[HSE06 on r²SCAN geometries] a-Ga-Zn-O (cation ratio Ga:Zn = 5:1), O atom (bonded to 3 Ga; 3.39 Å from the defect) at an O vacancy holding two H (charge 0; as two H on metals; the missing O was bonded to 3 Ga; nearest metals Ga at 1.9 Å, Ga at 2.1 Å, Ga at 2.6 Å, Ga at 3.0 Å and Ga at 3.4 Å) (remark: such values missed their lab check; a learned potential made the glass): ¹⁷O quadrupole coupling constant (C_Q) = 2.45 MHz